Computed values

Formula & Symmetry & Case & Functional & Result \\
\hline
baddeleyite-type HfO$_{2}$ & - & defect pair of an interstitial lithium atom and scandium replacing hafnium, charge +1, spin 1/2, about C1 symmetry, nucleus: O with 3 Hf at 2.03 to 2.18 Å, 2.79 Å from the atom with the most spin & r2SCAN on HSE06 geometries & ∫(ρ↑ − ρ↓) dV over the atom's Voronoi cell 0.050 electrons \\
diamond cubic Si & Fd-3m & Ga on Si's site next to interstitial Co, charge 0, spin 1, about C3v symmetry, nucleus: Si with 4 Si at 2.34 to 2.39 Å and 1 Co at 2.45 Å, 2.45 Å from the atom with the most spin, mean of 3 alike & HSE06 & ∫(ρ↑ − ρ↓) dV over the atom's Voronoi cell 0.021 electrons; s-projected spin magnetization within the atom's PAW sphere 0.002 electrons; PAW-sphere p spin population of the atom 0.015 electrons; integrated d spin density inside the atomic PAW sphere -0.003 electrons \\